compound & space group & system & theory & remark & surface energy [J/m²] \\
\hline
IrRh3 intermetallic & Pmmm & (110) slab, film 4.4 angstroms in thickness & r2SCAN+SOC & - & 2.30 \\
HfV2P (hafnium vanadium phosphide) & Cmcm & (100) slab, film 6.7 angstroms in thickness & HISS & doubtful: it includes the strain energy of another functional's geometry & 2.78 \\
AgCu5 intermetallic & Cmmm & (010) slab, film 5.5 angstroms in thickness & HISS & doubtful: it includes the strain energy of another functional's geometry & 1.46 \\
LaPdAuSn2 intermetallic & P4/nmm & (100) slab, film 6.9 angstroms in thickness & GGA-PBEsol & - & 1.08 \\
Bi2Si2O7 (110) & C2/m & film 11.1 angstroms in thickness & r²SCAN & - & 0.63 \\
KTlSe3 (potassium thallium selenide) & Cmc21 & (110) slab, film 6.0 angstroms in thickness & r2SCAN+SOC & doubtful: it includes the strain energy of another functional's geometry & 0.18 \\
Ba3RuN3 (barium ruthenium nitride) & P63/m & (0001) slab, film 5.5 angstroms in thickness & DFT-LDA & doubtful: it includes the strain energy of another functional's geometry & 0.78 \\
Ca2AsH (100) & P4/nmm & film 8.7 angstroms in thickness & GGA-PBEsol & - & 0.68 \\
KZnP (potassium zinc phosphide) & P63/mmc & (11-20) slab, film 8.1 angstroms in thickness & MACE-MPA-0 (machine-learned potential) & - & 0.51 \\
FeCoNi3 intermetallic & Cmcm & (110) slab, film 13.8 angstroms in thickness & r²SCAN & - & 2.87 \\
Sc2S2Te (010) & Immm & film 7.6 angstroms in thickness & GGA-PBEsol & - & 0.44 \\
CoPdAu2Sn4 & C2/m & (010) surface, 8.3 Å film & GGA-PBEsol & - & 1.09 \\
Cd2HgS2Se (100) & Cmc21 & film 6.3 angstroms in thickness & r2SCAN+SOC & doubtful: it includes the strain energy of another functional's geometry & 0.42 \\
Ca2Rh & Fm-3m & (111) surface, 3.9 Å film & CHGNet 0.3.0 (machine-learned potential) & - & 0.51 \\
MgTlO6I (11-20) & P312 & film 10.4 angstroms in thickness & SevenNet-0 (machine-learned potential) & - & 0.90 \\
YPdGe2 & Cmcm & (001) surface, 6.4 Å film & GGA-PBEsol & - & 1.14 \\
Pt6Cu5Al intermetallic & Cmmm & (010) slab, film 17.6 angstroms in thickness & HSE & doubtful: it includes the strain energy of another functional's geometry & 1.79 \\
Ag3Cu intermetallic & P-6m2 & (11-20) slab, film 5.6 angstroms in thickness & r2SCAN+D4 & - & 1.33 \\
Ba2RhPdGa intermetallic & P4/nmm & (100) slab, film 8.9 angstroms in thickness & PET-MAD-S 1.6 (machine-learned potential) & - & 0.73 \\
LaO2 (lanthanum oxide) & Immm & (010) slab, film 13.2 angstroms in thickness & GGA-PBEsol & - & 0.57 \\
Hf2CuSi4 & Cmcm & (001) surface, 7.3 Å film & HSE & doubtful: it includes the strain energy of another functional's geometry & 1.94 \\
BaFeSi3 (barium iron silicide) & I4mm & (100) slab, film 8.5 angstroms in thickness & r²SCAN & doubtful: it includes the strain energy of another functional's geometry & 0.48 \\
WZnAl2 intermetallic & I-4m2 & (100) slab, film 9.2 angstroms in thickness & SCAN+rVV10 & doubtful: it includes the strain energy of another functional's geometry & 2.66 \\
CaY3 intermetallic & P63/mmc & (10-10) slab, film 12.6 angstroms in thickness & HSE & doubtful: it includes the strain energy of another functional's geometry & 0.70 \\
Mn2Ga2Si & P-3m1 & (0001) surface, 10.0 Å film & rMS-RPBEl & doubtful: it includes the strain energy of another functional's geometry & 1.50 \\
MoRh2Zn intermetallic & P4/mmm & (110) slab, film 5.9 angstroms in thickness & PET-OMAD-S (machine-learned potential) & - & 2.44 \\
Sc5S2 (scandium sulfide) & C2/c & (110) slab, film 11.0 angstroms in thickness & vdW-DF3-opt2 & doubtful: it includes the strain energy of another functional's geometry & 1.45 \\
Sr2ScO3F (100) & P4/nmm & film 4.0 angstroms in thickness & HSE & - & 0.73 \\
RhPt intermetallic & R-3m & (10-11) slab, film 9.4 angstroms in thickness & PET-MAD-S 1.6 (machine-learned potential) & - & 2.15 \\
CdHg2S3 (cadmium mercury sulfide) & I-4m2 & (100) slab, film 8.3 angstroms in thickness & vdW-DF2 & doubtful: it includes the strain energy of another functional's geometry & 0.32 \\
ordered Cd0.8Hg0.2S (010) & Imm2 & film 10.3 angstroms in thickness & WC & - & 0.48 \\
WIrRh intermetallic & P21/m & (010) slab, film 8.7 angstroms in thickness & MACE-MPA-0 (machine-learned potential) & - & 2.53 \\